crystal  space group  case  functional  mean distance to the closest neighbouring atom [Å]  film thickness t from the outermost nuclear positions [Å]  shortest interatomic distance [Å]
SnTaO3  C2, #5  (100)-oriented surface, 10.3 Å slab  r2SCAN  1.970  10.23  1.726
MgLaCu2Al  I-4m2  (100) surface, 4.1 Å film  r2SCAN  2.546  3.247  2.397
SrAuBi  P63mc, #186  (11-20)-oriented surface, 7.2 Å slab  PBEsol  2.984  5.335  2.867
Sc6GeS5  C2/m, #12  (010)-oriented surface, 5.5 Å slab  r2SCAN  2.555  3.801  2.459
Ir3PtAl4  P4/mmm, #123  (110)-oriented surface, 10.3 Å slab  r2SCAN  2.566  8.609  2.514
HgZn2S3  R3m  (11-20) surface, 5.8 Å film  HSE06  2.318  4.524  2.247
RhPt4Al5  P4/m, #83  (110)-oriented surface, 9.5 Å slab  r2SCAN  2.537  8.404  2.495
TiPo  P63/mmc, #194  (11-20)-oriented surface, 7.4 Å slab  r2SCAN  2.746  6.264  2.673